At the hybrid DFT (HSE06) level, a (010) slab of Ge1 O4 Ti1 (space group Cmmm) (t_film = 9.6 Å) shows a calculated smallest direct gap of 2.305 eV. At the rev-vdW-DF2 level, β-RuP4 (space group P-1) shows a calculated smallest direct gap of 1.290 eV. In experiments on RuP4 (P-1), the band gap is 0.64 eV (h, triclinic, powder, 400 to 550 K, thermal gap, twice the resistivity activation energy, resistivity vs temperature).